compound & symmetry & theory & remark & result \\
\hline
BaAuP & P6$_{3}$/mmc, No. 194 & r2SCAN+SOC & - & density of states within about 0.4 eV of the Fermi energy 0.126 states/eV per atom \\
Ta$_{3}$Mo$_{2}$ & I4/mmm, No. 139 & PET-MAD-S 1.6 (machine-learned potential) & without LO-TO splitting & highest Γ-point phonon frequency 208 1/cm \\